DFT results

Task: estimate the LDA result for the (1 1 0) ZnMg5 surface (P4/mmm, No. 123) (slab thickness = 8.9 Å).
Answer: D(E) averaged from about 0.2 eV below to about 0.2 eV above EF 0.396 states/eV per atom